We ran Boltzmann equation in r²SCAN+U on MgVO3 in Cmcm (remark: without scattering by spins) and found that its ratio of the best direction's lattice thermal conductivity to the worst's at 300 K by the Boltzmann equation in r2SCAN+U is 1.46, its lattice thermal conductivity in its worst direction at 300 K by the Boltzmann equation in r2SCAN+U is 10.12 W/(m K) and its mean lattice thermal conductivity in r2SCAN+U at 300 K is 13.0 W/(m K).